A (010) slab of TiPdSi₂ (titanium palladium silicide) (P2₁/m) (5.3 Å film) was studied in vdW-DF-cx, where its density of states within about 0.2 eV of the Fermi level equals 0.623 states/eV per atom. Within PBE, the MoGeSi(001) surface (Cmcm) (7.0 Å film) is found to have a density of states within about 0.2 eV of the Fermi level of 0.745 states/eV per atom. Within LDA, lithium tantalate (LiTaO₃) (C2/m) is found to have a mean electron effective mass of 1.11 m_e. Experiment gives (In0.25Ga0.75)2O3 (alloy) a band gap of 4.55 eV (film). A neutral O vacancy (site 1 of 6) in InGa3O6 (Cm) (30-atom cell) was studied in PBE, where its computed widest gap near the Fermi level equals 1.744 eV and its computed gap between filled and empty levels equals 1.744 eV.